{"formula": "yttrium scandium indium nitride (YSc4InN6)", "sg": "Amm2, orthorhombic", "case": "+1.2% biaxial strain in the (001) plane", "xc": "DFT-r2SCAN", "lattice constant a [Å]": 4.671, "lattice constant b [Å]": 11.46, "lattice constant c [Å]": 6.476, "density [g/cm³]": 4.479, "mean distance to the nearest neighbour [Å]": 2.151, "shortest distance from In to its first shell of neighbours [Å]": 2.221}
{"formula": "intermetallic NbFeCo3Cu3", "sg": "P-4m2, tetragonal", "case": "-3.6% uniaxial strain along [001]", "xc": "DFT-PBEsol", "lattice constant a [Å]": 3.630, "lattice constant c [Å]": 6.944, "density [g/cm³]": 9.367, "mean distance to the nearest neighbour [Å]": 2.482, "shortest distance from Nb to its first shell of neighbours [Å]": 2.555, "longest distance from Nb to its first shell of neighbours [Å]": 2.573}
{"formula": "intermetallic Ta3V8W", "sg": "R3m, rhombohedral", "case": "-1.2% biaxial strain in the (0001) plane", "xc": "DFT-PBE", "lattice constant a [Å]": 4.957, "lattice constant c [Å]": 24.95, "density [g/cm³]": 10.64, "mean distance to the nearest neighbour [Å]": 2.627, "shortest distance from V to its first shell of neighbours [Å]": 2.475, "longest distance from V to its first shell of neighbours [Å]": 2.545}
{"formula": "ordered Mg0.5Cd0.5S", "sg": "R-3m, rhombohedral", "xc": "DFT-r2SCAN", "lattice constant a [Å]": 3.772, "lattice constant c [Å]": 18.50, "density [g/cm³]": 4.390, "mean distance to the nearest neighbour [Å]": 2.645, "shortest distance from Cd to its first shell of neighbours [Å]": 2.717, "longest distance from Cd to its first shell of neighbours [Å]": 2.717}